DFT results

crystal, symmetry, case, theory, remark, result
Hf3S5Te, -, "nanosheet, both in-plane lattice constants changed by +6%", DFT (PBEsol), doubtful, ionization potential 6.30 eV
VTa4C5, C2/m, at p = 3 GPa, DFT (r2SCAN), -, longest distance from V to its first shell of neighbours 2.191 Å; change in volume -0.926 %
Li2Sc, I4/mmm, -, PW91, -, calculated band gap 0.00 eV
ReVSe2S2, -, "nanosheet, -0.5% in-plane uniaxial strain perpendicular to the shortest lattice vector", PW91, doubtful, electron affinity 4.23 eV
Mg2CdZn2O5, R3m, -, mBJ, -, hole mass (harmonic mean over directions) 1.334 m_e
Ba3NiTa2O9, P-3m1, -, DFT (PBEsol), doubtful, hole mass (harmonic mean over directions) 3.939 m_e
Zr2HfSiO8, P2/m, -, LAK, -, calculated smallest direct gap 3.289 eV
Cu2Pt7Co3Fe2, P4mm, -, SevenNet-0 (machine-learned potential), -, elastic constant C44 68.93 GPa; Poisson's ratio (Hill average) 0.361; longitudinal speed of sound in a polycrystal 4.172 km/s; transverse speed of sound in a polycrystal 1.945 km/s; elastic Debye temperature 272.6 K